PtAg₃ (#12), (010) surface plane, t_film = 5.7 Å by HSE06 (remark: doubtful) => electron work function 4.3 eV
TaMoO₄ (#65), (100) surface plane, t_film = 6.9 Å by BEEF-vdW => density of electronic states g(E) within roughly 0.2 eV on either side of the Fermi level 0.679 states/eV per atom
RuIrPd (#156) by PBEsol => mean atomic volume 14 Å3/atom
RbK₃Na₂Li₂Te₄ (#42) by SCAN => effective mass of electrons 0.25 m_0